DFT results

crystal & symmetry & case & theory & remark & result & expt. \\
\hline
L12 Mn3Sb (1 1 1) surface & No. 221 & 4.3 Å thin film & r2SCAN+rVV10 & - & surface energy per unit area 1.11 J m-2 & - \\
Al2GaC & No. 194 & - & GGA-PBEsol & - & B0 110 GPa & - \\
wolframite-type VInO4 & - & Fe-for-In substitution, 1 of 4 replaced & TM & - & total spin magnetic moment of the cell 5 μ_B; largest single-site spin moment (m_max) 3.932 μ_B & - \\
AlN & No. 225 & - & HSE06 hybrid DFT & - & calculated band gap 6.09 eV & AlN (2H, P63mc): band gap = 6.2 eV (300 K) \\
fluorite-type Al2Au & - & Sn-for-Au substitution, 1 of 16 replaced & HISS & doubtful & density of states within about 0.4 eV of the Fermi energy 0.251 states/eV per atom & - \\
Ga2Te5 & No. 87 & Ni-for-Te substitution (4-fold site), 1 of 20 replaced & r2SCAN meta-GGA & - & cell parameter a 8.046 Å; lattice parameter c 6.922 Å; average bond length at the dopant site (4 nearest neighbors) 2.579 Å; relative change in volume per atom -2.527 % & - \\
MnZn3La2Ge4 & No. 115 & neutral H interstitial, 30 atoms/cell & r2SCAN meta-GGA & - & density of states within about 0.4 eV of the Fermi energy 0.323 states/eV per atom; spin polarisation near the Fermi level -32.91 %; total spin magnetic moment of the cell 10.84 μ_B; largest single-site spin moment (m_max) 3.811 μ_B & - \\
GeSi2 & I41/amd & (110) surface, 9.6 Å film, hydrogen-capped & GGA-PBEsol & - & calculated band gap 1.19 eV & - \\
TiMnF6 & No. 225 & Cl-for-F substitution, 1 of 24 replaced & GGA-PBEsol & - & substitution energy E_sub 2.44 eV & - \\
RhAsS (0 0 1) surface & No. 198 & 14.4 Å thin film & r2SCAN meta-GGA & - & electron affinity (EA) 4.76 eV & - \\
Al2CuNi3 (1 1 0) surface & No. 123 & 8.2 Å thin film & r2SCAN+rVV10 & - & vacuum work function 4.86 eV & - \\
Zn3Au3Ca & - & (0001) slab, ~10 Å thick, indexed on the ordered crystal's axes, outermost Ca replaced by La & HSE06 hybrid DFT & - & vacuum work function 3.13 eV & - \\
Al4PtSi & No. 123 & neutral vacant Pt site, 24-atom supercell, referenced to the pure elements & optB88-vdW & doubtful: it includes the strain energy of another functional's geometry & E_form 4.38 eV & - \\
BiAgCsCl6 (1 0 0) surface & No. 5 & 3.6 Å thin film & HSEsol & doubtful: it includes the strain energy of another functional's geometry & surface energy per unit area 0.16 J m-2 & - \\
Al3CuNb2 & No. 194 & - & rev-vdW-DF2 & - & density of states within about 0.4 eV of the Fermi energy 0.367 states/eV per atom & - \\
HfNAt & - & C-for-N substitution in a sheet, 1 of 8 replaced & SOGGA & doubtful: it includes the strain energy of another functional's geometry & substitution energy E_sub 3.80 eV & - \\